{"compound": "monoclinic CdSbO2F", "space_group": "P21/m", "system": "+1% biaxial strain parallel to (100)", "method": "r²SCAN+D3(BJ)", "distance from O to its farthest first-shell neighbor [Å]": 2.151, "strain perpendicular to the (100) plane [%]": -1.424}
{"compound": "orthorhombic Hf4C3O", "space_group": "Cmmm", "method": "PET-OMAD-S (machine-learned potential)", "incompressibility [GPa]": 229}
{"compound": "Cd4SnTe5", "space_group": "Immm", "method": "hybrid DFT (HSE06)", "average DOS within approximately ±0.2 eV of the Fermi level [states/eV per atom]": 0.139}
{"compound": "hexagonal ZrNb5N6", "space_group": "P-6m2", "method": "DFT (LDA)", "average DOS within approximately ±0.4 eV of the Fermi level [states/eV per atom]": 0.258}
{"compound": "monoclinic Na4HCl2Br", "space_group": "P2/m", "method": "DFT (r2SCAN)", "mean atomic volume [A^3/atom]": 21.8}
{"compound": "AgPN2", "space_group": "I-42d", "system": "at 12 GPa", "method": "hybrid DFT (HSE06)", "theoretical bandgap [eV]": 3.65}
{"compound": "orthorhombic ordered TiW0.5Mo0.5SSe3", "space_group": "Pmm2", "system": "+1% biaxial strain parallel to (010)", "method": "HSE06+D3(BJ)", "mean atomic volume [A^3/atom]": 19.3}
{"compound": "Ba2ScTaO6", "space_group": "P4/mmm", "method": "DFT-PBEsol", "mean atomic volume [A^3/atom]": 13.8}
{"compound": "cubic LiAgO", "space_group": "F-43m", "method": "DFT (r2SCAN)", "remark": "without LO-TO splitting", "highest phonon wavenumber at q = 0 (without LO–TO splitting) [cm-1]": 249}
{"compound": "gamma-InSe", "space_group": "R3m", "system": "+1.5% uniaxial strain along [1-100]", "method": "rev-vdW-DF2", "mean atomic volume [A^3/atom]": 30.1}
{"compound": "rhombohedral Y2Sc2InN5", "space_group": "R3m", "method": "DFT-PBEsol", "lowest ω_opt(Γ) (< 0 if imaginary) [cm-1]": 86.29}
{"compound": "cubic CoIn4", "space_group": "Pm-3m", "method": "HISS+SOC", "theoretical bandgap [eV]": 0.00}
{"compound": "orthorhombic Ge5Si2C", "space_group": "Cmm2", "method": "hybrid DFT (HSE06)", "mean atomic volume [A^3/atom]": 18.8}
{"compound": "cubic Mn2CoAl", "space_group": "F-43m", "system": "-1.5% biaxial strain parallel to (110)", "method": "DFT-PBEsol", "remark": "doubtful", "lowest ω_opt(Γ) (< 0 if imaginary) [cm-1]": 257.5}
{"compound": "trigonal ordered W0.25Mo0.75S0.25Se1.75", "space_group": "P3m1", "method": "r²SCAN+D3(BJ)", "heat of formation [eV per atom]": -0.75}
{"compound": "HfZrCoNi", "space_group": "Amm2", "method": "AM05", "remark": "doubtful: it includes the strain energy of another functional's geometry", "heat of formation [eV per atom]": -0.44}